DFT results

* amorphous gallium-zinc oxide (5:1 Ga:Zn), O vacancy (charge +2): r2SCAN meta-GGA (remark: not checked against measurements; a learned potential made the glass; with the core hole its sign may differ; some sites include a lasting rearrangement of the glass) 1σ of ΔE$_B$(O 1s, initial state) over 35 sites, each averaged over O within 4 Å of the defect, referenced to those atoms without the defect 0.16 eV
* amorphous In-Ga-Zn oxide (In:Ga:Zn = 1:1:2), interstitial H (charge -1): r2SCAN meta-GGA (remark: not checked against measurements; a learned potential made the glass; with the core hole its sign may differ; some sites include a lasting rearrangement of the glass; most sites probably have a lower form) 1σ of ΔE$_B$(O 1s, initial state) over 33 sites, each averaged over O within 4 Å of the defect, referenced to those atoms without the defect 0.11 eV